Computed values

Crystal & Case & Method & Remark & Desorption energy of the volatile etch product [eV] \\
\hline
(10$\bar{1}$4) surface of NiCl$_2$ & reaction Ni(dmae)* + Cl* → Ni vacancy + NiCl(dmae)(g) (dmae = 2-dimethylaminoethoxide) at a top Ni atom (originally bonded to 5 Cl), in-plane supercell area: 1.44 nm2 & HSE06-D3(BJ)//r2SCAN+rVV10 & not checked against measurements & 3.59 \\